Computed values

Task: estimate the hybrid DFT (HSE06) result for S on Si's site next to Se on Si's site in diamond cubic Si (Fd-3m) (charge +1, spin 1/2, about C3v symmetry, nucleus: Si with 1 S at 2.29 Å and 3 Si at 2.33 to 2.36 Å, with the most spin, mean of 3 alike) (remark: probably depends on the cell's size; sensitive to the k-mesh; the isotropic part lacks core polarization).
Answer: principal ²⁹Si hyperfine value (smallest in size) -11.3 MHz, principal ²⁹Si hyperfine value (middle in size) -11.5 MHz and principal ²⁹Si hyperfine value (largest in size) -27.9 MHz

Task: estimate the hybrid DFT (HSE06) result for a manganese atom occupying a silicon lattice site in zinc blende carborundum (3C polytype, charge +1, spin 1, about Td symmetry, nucleus: Si with 4 C at 1.88 to 1.89 Å, 4.36 Å from the atom with the most spin, mean of 6 alike) (remark: may be spin-contaminated; the isotropic part lacks core polarization).
Answer: principal ²⁹Si hyperfine value (smallest in size) -0.33 MHz, principal ²⁹Si hyperfine value (middle in size) -0.38 MHz and principal ²⁹Si hyperfine value (largest in size) -1.04 MHz